First-principles data

ZrC (P63mc), started as P63mc (form 2)
functional: MACE-MPA-0 (machine-learned potential)
heat of formation: -0.31 eV atom⁻¹
measured: ZrC (Fm-3m): formation enthalpy = -47.7 kcal/mol (298 K)

Rb2PbCdBr6 (P4/mmm, tetragonal)
functional: AM05
heat of formation: -1.34 eV atom⁻¹

In4TeSe2S (P3m1, trigonal)
functional: PBE+D3(BJ)
heat of formation: -0.43 eV atom⁻¹

Sn2BiTaO6 (Pmm2, orthorhombic)
functional: DFT-PBE
remark: doubtful: it includes the strain energy of another functional's geometry
heat of formation: -1.65 eV atom⁻¹

FeInGaO4 (R3m, rhombohedral)
functional: DFT-PBE
remark: not the ground state
heat of formation: -1.44 eV atom⁻¹

NiPdIn2 (C2/m)
functional: PET-OMat-S (machine-learned potential)
heat of formation: -0.33 eV atom⁻¹

TiWAlC (P-6m2, hexagonal), P-6m2 order with 0% unlike pairs
functional: DFT-PBE
remark: doubtful: it includes the strain energy of another functional's geometry
heat of formation: -0.38 eV atom⁻¹

TaWAl6 (P4/mmm, tetragonal)
functional: DFT-PBE
remark: doubtful: it includes the strain energy of another functional's geometry
heat of formation: -0.21 eV atom⁻¹

LiPbTiH6 (P4/nmm, tetragonal)
functional: DFT-PBE
heat of formation: 0.15 eV atom⁻¹

Sn7Si5 (P3m1)
functional: SevenNet-l3i5 (machine-learned potential)
heat of formation: 0.17 eV atom⁻¹

Nb3MoS4Se4 (Pm, monoclinic)
functional: DFT (LDA)
remark: doubtful: it includes the strain energy of another functional's geometry
heat of formation: -1.02 eV atom⁻¹

SnCdSSe, 2D slab
functional: DFT-PBEsol
heat of formation: -0.30 eV atom⁻¹